DFT results

compound  case  theory  remark  energy of the conduction valley at K relative to the band edge (undoped host) [eV]  depth of the valence valley at K below the valence band edge (undoped host) [eV]  change on doping in the depth of the valence valley at K below the valence band edge [eV]
2H-MoTe2 (space group P63/mmc) doped with 1.6×10²¹ cm⁻³ bromine occupying 6.25% of the tellurium sites  bulk layered crystal, periodic array of neutral dopants, at the undoped r2SCAN+rVV10 lattice, site symmetry m, no spin-orbit coupling  LAK on r2SCAN+rVV10 geometries  not checked against measurements; another form is close in energy, and other methods may prefer it  0.171  0.025  -0.030